DFT results

Within r²SCAN, V3MoRu2 [Cmmm] is found to have a bulk modulus K of 262 GPa.